Calculated properties

| Compound | System | Theory | Remark | Result |
|---|---|---|---|---|
| aqueous oxidation of the Si-H bond of Si(SiH3)(PH2)(OH)-H (a cluster model of silicon with phosphorus) by H2O2 | stepwise oxidative pathway, 1 M etchant, 3 added explicit waters | DLPNO-CCSD(T)/CBS//B3LYP-D4 plus ωB97M-V/SMD solvation | this method missed its lab check | activation free energy at 25 °C (largest rise from the reactants or any earlier minimum) 119.3 kJ/mol; log10 of the per-bond transition state theory rate in s⁻¹ at 25 °C in 1 M etchant -8.1 |
| RuCl₂(CO)₃(a) + SiCl₃(a) → RuCl(CO)₃(a) + SiCl₄(a) step at the ruthenium/silicon-terminated (110) plane of RuSi with the CsCl crystal structure | - | harmonic transition-state theory on optB88-vdW//rev-vdW-DF2 | the same calculation in rev-vdW-DF2 missed its lab check on barriers; only an estimate, as no saddle converged; further bonds break past the saddle | log10(kf/s⁻¹) at 200 °C, per site at unit coverages 4.5; log10(kf/s⁻¹) at 300 °C, per site at unit coverages 6.1; log10(kf/s⁻¹) at 400 °C, per site at unit coverages 7.3; log10 of the site-normalized backward rate constant in s⁻¹ at unit coverages, 300 °C 13.1 |